DFT results

Calculations on a Zn atom (bonded to 5 O at 2.01 to 2.28 Å) in amorphous In-Ga-Zn oxide (In:Ga:Zn = 1:1:2) (defect-free, quenched sample 8) with r2SCAN with semicore states (remark: such values missed their lab check; a learned potential made the glass) yield a C_Q(⁶⁷Zn) of 9.7 MHz. With LAK on r2SCAN geometries, we obtain for a Zn atom (bonded to 4 O; 3.70 Å from the defect) at an O vacancy holding one H (charge +1; as H on metal; the missing O was bonded to 1 In and 3 Zn; nearest metals Zn at 2.0 Å, Zn at 2.1 Å, In at 2.4 Å, Zn at 2.8 Å and Zn at 3.4 Å) in indium zinc oxide (amorphous, 1 In per 3 Zn) (remark: such values missed their lab check; a learned potential made the glass) a C_Q(⁶⁷Zn) of 13.0 MHz. Calculations on a Zn atom (bonded to 4 O; 3.56 Å from the defect) at an O vacancy (charge +2; the missing O was bonded to 1 In and 3 Zn; nearest metals Zn at 2.0 Å, Zn at 2.2 Å, Zn at 2.5 Å, In at 2.6 Å and In at 3.3 Å) in amorphous In-Zn oxide (In:Zn = 1:5) with LAK on r2SCAN geometries (remark: such values missed their lab check; a learned potential made the glass) yield a C_Q(⁶⁷Zn) of 28.3 MHz. With LAK on r2SCAN geometries, we obtain for a Zn atom (bonded to 4 O; 2.62 Å from the defect) at interstitial H (charge +1; as a hydroxyl; nearest metals Ga at 2.4 Å, Ga at 2.5 Å, Ga at 2.5 Å, Zn at 2.6 Å and In at 3.1 Å) in amorphous In-Ga-Zn oxide (In:Ga:Zn = 1:3:2) (remark: such values missed their lab check; a learned potential made the glass; the sign means little, as η is near 1) a C_Q(⁶⁷Zn) of -14.6 MHz. Calculations on a Zn atom (bonded to 4 O; 3.13 Å from the defect) at an O vacancy holding one H (charge +1; as H on metal; the missing O was bonded to 4 Zn; nearest metals Zn at 1.8 Å, Zn at 1.8 Å, Zn at 2.0 Å, Zn at 2.4 Å and Zn at 3.1 Å) in indium zinc oxide (amorphous, 1 In per 2 Zn) with r2SCAN (remark: such values missed their lab check; a learned potential made the glass) yield a C_Q(⁶⁷Zn) of 14.7 MHz and a η (EFG) of 0.84. Calculations on a Zn atom (bonded to 4 O; 2.97 Å from the defect) at an O vacancy (charge +2; the missing O was bonded to 2 In and 2 Zn; nearest metals In at 2.4 Å, In at 2.7 Å, Zn at 2.7 Å, Zn at 2.7 Å and Zn at 2.7 Å) in indium zinc oxide (amorphous, 1 In per 1 Zn) with LAK on r2SCAN geometries (remark: such values missed their lab check; a learned potential made the glass) yield a C_Q(⁶⁷Zn) of 23.5 MHz. Calculations on a Zn atom (bonded to 5 O; 2.56 Å from the defect) at an O vacancy holding two H (charge +2; as one H on metal and a hydroxyl; the missing O was bonded to 3 Ga and 1 Zn; nearest metals Ga at 1.8 Å, Ga at 2.0 Å, Ga at 2.4 Å, Zn at 2.7 Å and Ga at 3.5 Å) in amorphous indium gallium zinc oxide with an atomic ratio of In:Ga:Zn = 1:4:1 with HSE06 on r2SCAN geometries (remark: such values missed their lab check; a learned potential made the glass; the sign means little, as η is near 1) yield a C_Q(⁶⁷Zn) of -20.5 MHz. With HSE06 on r2SCAN geometries, we obtain for a Zn atom (neighbours O at 1.94, 1.98 and 2.14 Å; H at 1.62 Å; nearest metal Zn at 2.93 Å; 1.62 Å from the defect) at an O vacancy holding one H (charge -1; as H on metal; the missing O was bonded to 1 Ga and 2 Zn; nearest metals Ga at 1.6 Å, Zn at 1.7 Å, Zn at 2.3 Å, Zn at 3.1 Å and Zn at 3.2 Å) in amorphous indium gallium zinc oxide with an atomic ratio of In:Ga:Zn = 1:1:4 (remark: such values missed their lab check; a learned potential made the glass; metals trap two of the electrons, and in HSE06 such forms are almost never as stable as charge +1) a C_Q(⁶⁷Zn) of 21.0 MHz and a η (EFG) of 0.46. Calculations on a Zn atom (bonded to 4 O; 2.37 Å from the defect) at interstitial H (charge +1; as a hydroxyl; nearest metals Zn at 2.4 Å, Zn at 2.4 Å, Zn at 2.5 Å, Ga at 2.6 Å and Zn at 2.6 Å) in amorphous In-Ga-Zn oxide (In:Ga:Zn = 1:3:6) with HSE06 on r2SCAN geometries (remark: such values missed their lab check; a learned potential made the glass) yield a C_Q(⁶⁷Zn) of 26.5 MHz. With HSE06 on r2SCAN geometries, we obtain for a Zn atom (bonded to 5 O; 2.64 Å from the defect) at interstitial H (charge +1; as a hydroxyl; nearest metals Zn at 2.4 Å, Zn at 2.5 Å, Zn at 2.5 Å, Zn at 2.6 Å and Zn at 2.8 Å) in gallium zinc oxide (amorphous, 1 Ga per 5 Zn) (remark: such values missed their lab check; a learned potential made the glass; includes a lasting rearrangement of the glass) a C_Q(⁶⁷Zn) of 10.5 MHz. Calculations on a Zn atom (bonded to 3 O; to 4 O without the defect; 2.53 Å from the defect) at an O vacancy (charge 0; the missing O was bonded to 2 Ga and 1 Zn; nearest metals Ga at 1.5 Å, Ga at 1.7 Å, Zn at 2.5 Å, Ga at 3.5 Å and Ga at 3.8 Å) in amorphous Ga-Zn oxide (Ga:Zn = 1:1) with r2SCAN (remark: such values missed their lab check; a learned potential made the glass) yield a C_Q(⁶⁷Zn) of 45.1 MHz and a η (EFG) of 0.28. With HSE06 on r2SCAN geometries, we obtain for a Zn atom (bonded to 4 O; 3.84 Å from the defect) at an O vacancy (charge 0; the missing O was bonded to 3 Ga and 1 Zn; nearest metals Ga at 1.4 Å, Ga at 1.8 Å, Zn at 2.6 Å, Ga at 2.8 Å and Ga at 3.5 Å) in gallium zinc oxide (amorphous, 5 Ga per 1 Zn) (remark: such values missed their lab check; a learned potential made the glass; includes a lasting rearrangement of the glass) a C_Q(⁶⁷Zn) of -12.3 MHz. With r2SCAN, we obtain for a Zn atom (bonded to 5 O; 3.73 Å from the defect) at an O vacancy with one H 3.6 Å away (charge -1; as H on metal; the missing O was bonded to 1 In, 2 Ga and 1 Zn; the metals nearest to the vacant site are Ga at 1.3 Å, In at 1.7 Å, Zn at 2.7 Å, Ga at 3.1 Å and Zn at 3.3 Å) in amorphous indium gallium zinc oxide with an atomic ratio of In:Ga:Zn = 2:1:3 (remark: such values missed their lab check; a learned potential made the glass; metals trap two of the electrons, and in HSE06 such forms are almost never as stable as charge +1) a C_Q(⁶⁷Zn) of 14.9 MHz and a η (EFG) of 0.59. Calculations on a Zn atom (neighbours O at 1.94, 1.96, 2.06 and 2.10 Å; nearest metal Zn at 2.93 Å; 3.77 Å from the defect) at interstitial H (charge +1; as a hydroxyl; nearest metals Zn at 2.4 Å, In at 2.5 Å, Zn at 2.5 Å, In at 2.9 Å and Zn at 3.1 Å) in indium zinc oxide (amorphous, 2 In per 1 Zn) with LAK on r2SCAN geometries (remark: such values missed their lab check; a learned potential made the glass) yield a C_Q(⁶⁷Zn) of 34.0 MHz and a η (EFG) of 0.51. With r2SCAN, we obtain for a Zn atom (bonded to 4 O; 3.27 Å from the defect) at an O vacancy (charge +2; the missing O was bonded to 1 Ga and 2 Zn; nearest metals Zn at 2.1 Å, Zn at 2.1 Å, Ga at 2.5 Å, Zn at 2.9 Å and Zn at 3.3 Å) in amorphous Ga-Zn oxide (Ga:Zn = 1:2) (remark: such values missed their lab check; a learned potential made the glass; includes a lasting rearrangement of the glass) a C_Q(⁶⁷Zn) of 15.0 MHz and a η (EFG) of 0.20. With r2SCAN, we obtain for a Zn atom (bonded to 3 O; to 4 O without the defect; 2.47 Å from the defect) at an O vacancy (charge 0; the missing O was bonded to 1 Ga and 3 Zn; nearest metals Zn at 1.6 Å, Ga at 1.7 Å, Zn at 2.3 Å, Zn at 2.5 Å and In at 3.2 Å) in amorphous indium gallium zinc oxide with an atomic ratio of In:Ga:Zn = 3:2:1 (remark: such values missed their lab check; a learned potential made the glass) a C_Q(⁶⁷Zn) of 55.7 MHz and a η (EFG) of 0.23.